Simulation summary

Formula	Symmetry	System	Method	Remark	Result
alpha-quartz silica	-	substitutional Hg impurity at the Si site (Hg_Si), total spin moment of 1 μB in the -1 charge state and 0 μB in the -2 charge state, with a metastable structure in the -2 charge state	DD-r2SCAN	-	offset ΔQ of the potential energy curve minima for charge states -1 and -2 4.43 amu^½ Å; maximum ionic displacement between the -1 and -2 charge states 0.27 Å
wurtzite gallium nitride	-	substitutional F impurity at the N site next to a Ga vacancy (F_N–V_Ga), spin magnetic moments of 1 and 2 μB in charge states +2 and +1, respectively	r2SCAN meta-GGA	the spin is unsure; may be a broken-symmetry spin state; one charge would lose its carrier to a band	offset ΔQ of the potential energy curve minima for charge states +2 and +1 1.38 amu^½ Å; maximum ionic displacement between the +2 and +1 charge states 0.12 Å
monoclinic HfO2	P21/c	Se on O's site, on the O site with 4 Hf neighbours at a mean 2.20 Å, net spin 1 μB at charge +5 and 0 μB at charge +4	DD-r2SCAN	it has rearranged away from the named sites; one charge is never the lowest (negative U); an unsure charge correction	offset ΔQ of the potential energy curve minima for charge states +5 and +4 2.66 amu^½ Å; maximum ionic displacement between the +5 and +4 charge states 0.12 Å
4H-silicon carbide	-	substitutional Be impurity at the C site (Be_C), C k-site, spin moment 0 μB at q = +2, 1 μB at q = +1, not the ground-state structure at q = +1 but a metastable one	HSE06 hybrid DFT	it has rearranged away from the named sites; one charge is never the lowest (negative U)	offset ΔQ of the potential energy curve minima for charge states +2 and +1 1.54 amu^½ Å; maximum ionic displacement between the +2 and +1 charge states 0.15 Å
zinc-blende GaP	F-43m	O on P's site next to Zn on Ga's site, net spin 0 μB at charge 0 and 1 μB at charge -1	HISS	one charge is never the lowest (negative U)	offset ΔQ of the potential energy curve minima for charge states 0 and -1 7.74 amu^½ Å; maximum ionic displacement between the 0 and -1 charge states 0.79 Å
ZB indium phosphide	-	P vacancy (V_P), spin magnetic moments of 0 and 1 μB in charge states +1 and 0, respectively	DD-r2SCAN	one charge is never the lowest (negative U)	offset ΔQ of the potential energy curve minima for charge states +1 and 0 6.81 amu^½ Å; maximum ionic displacement between the +1 and 0 charge states 0.58 Å
beta-silicon nitride	-	C interstitial (C_i), total spin moment of 1 μB in the +3 charge state and 0 μB in the +2 charge state, with a metastable structure in the +2 charge state	r2SCAN meta-GGA	-	offset ΔQ of the potential energy curve minima for charge states +3 and +2 1.56 amu^½ Å; maximum ionic displacement between the +3 and +2 charge states 0.22 Å
diamond cubic silicon	No. 227	N on a lattice site (N_Si), spin magnetic moments of 0 and 1 μB in charge states +1 and 0, respectively	HISS	-	offset ΔQ of the potential energy curve minima for charge states +1 and 0 4.95 amu^½ Å; maximum ionic displacement between the +1 and 0 charge states 0.60 Å
α-Al2O3	R-3c	Br on O's site, net spin 0 μB at charge +5 and 1 μB at charge +4	r2SCAN meta-GGA	it has rearranged away from the named sites; one charge is never the lowest (negative U); an unsure charge correction	offset ΔQ of the potential energy curve minima for charge states +5 and +4 3.40 amu^½ Å; maximum ionic displacement between the +5 and +4 charge states 0.33 Å
wurtzite zinc oxide	No. 186	N interstitial (N_i), spin magnetic moments of 0 and 1 μB in charge states +3 and +2, respectively	HISS	the same atoms are lower as another defect; one charge is never the lowest (negative U)	offset ΔQ of the potential energy curve minima for charge states +3 and +2 4.70 amu^½ Å; maximum ionic displacement between the +3 and +2 charge states 0.32 Å
beta-gallium oxide	No. 12	substitutional Ag impurity at the Ga site (Ag_Ga), 6-coordinate Ga site, mean Ga–O bond length 2.00 Å, spin-only moments 1 μB (charge +1) and 2 μB (charge 0)	r2SCAN meta-GGA	-	offset ΔQ of the potential energy curve minima for charge states +1 and 0 1.63 amu^½ Å; maximum ionic displacement between the +1 and 0 charge states 0.13 Å
InGaZnO4	P2/m	interstitial F next to interstitial H, with its cations ordered, net spin 2 μB at charge +2 and 1 μB at charge +1	HISS	the same atoms are lower as another defect	offset ΔQ of the potential energy curve minima for charge states +2 and +1 3.14 amu^½ Å; maximum ionic displacement between the +2 and +1 charge states 0.19 Å
c-indium oxide	-	O vacancy next to a H interstitial (V_O–H_i), spin magnetic moments of 0 and 1 μB in charge states +3 and +2, respectively	DD-r2SCAN	one charge is never the lowest (negative U); the pair isn't bound at some charges	offset ΔQ of the potential energy curve minima for charge states +3 and +2 2.60 amu^½ Å; maximum ionic displacement between the +3 and +2 charge states 0.12 Å
HZO	No. 7	substitutional W impurity at the Hf site (W_Hf), spin magnetic moments of 2 and 3 μB in charge states 0 and -1, respectively	r2SCAN meta-GGA	-	offset ΔQ of the potential energy curve minima for charge states 0 and -1 4.39 amu^½ Å; maximum ionic displacement between the 0 and -1 charge states 0.32 Å
wurtzite aluminum nitride	No. 186	substitutional Ni impurity at the Al site (Ni_Al), spin magnetic moments of 2 and 3 μB in charge states +1 and 0, respectively	r2SCAN meta-GGA	-	offset ΔQ of the potential energy curve minima for charge states +1 and 0 0.82 amu^½ Å; maximum ionic displacement between the +1 and 0 charge states 0.09 Å
interstitial H near the interface of Hf0.5Zr0.5O2/SiO2 on Si(001)	-	2.0 Å into the amorphous Hf0.5Zr0.5O2 from interface 3, the second interface of SiO2 with Hf0.5Zr0.5O2, bonded to 1 O at charge +1, bonded to 1 Hf + 1 Zr at charge -1	HSE06 hybrid DFT	one site in one model; its depth differs with its charge; this method missed its lab check; includes rebonding	total mass-weighted displacement, +1/-1 11.0 amu^½ Å